Calculated properties

| Compound | Case | Functional | Remark | Result |
|---|---|---|---|---|
| a free-standing (111) film of 5 cation layers cut from monoclinic (P21/c) Hf0.5Zr0.5O2 | Hf and Zr in alternate planes, with 1 × (O replaced by 2 Cl) on each face per 49 Å² cell | r2SCAN+rVV10 | not checked against measurements; the k-mesh can miss a band edge | E_vac − E_VBM averaged over both surfaces 7.63 eV; EA (average of both surfaces) 3.90 eV; theoretical band gap (counting any surface states) 3.73 eV |
| slab model of the orthorhombic Pca21 HfO2 (110) surface (free-standing, 6 cation layers) | polar axis c, bare | HSE06 on r2SCAN+rVV10 geometries | not checked against measurements; the k-mesh can miss a band edge | E_vac − E_VBM averaged over both surfaces 6.58 eV; EA (average of both surfaces) 1.46 eV; theoretical band gap (counting any surface states) 5.12 eV |
| freestanding Al2O3 thin film with (001) surfaces and 6 cation layers derived from the bulk θ structure (C2/m) | indexed on a 11.8 × 2.9 × 5.6 Å cell, at -2% biaxial strain, bare | one-shot HSE06 on r2SCAN+rVV10 orbitals and geometries | this method missed its lab check; the k-mesh can miss a band edge | IP (bulk VBM, average of both sides) 8.02 eV |
| a free-standing (100) film of 8 cation layers cut from tetragonal (P42/nmc) ZrO2 | indexed on a 3.6 × 3.6 × 5.2 Å cell, at +1.5% biaxial strain, bare | one-shot HSE06 on r2SCAN+rVV10 orbitals and geometries | not checked against measurements; it may have no barrier to the lower form; only metastable; the k-mesh can miss a band edge | E_vac − E_VBM averaged over both surfaces 6.96 eV; EA (average of both surfaces) 2.05 eV; theoretical band gap (counting any surface states) 4.91 eV |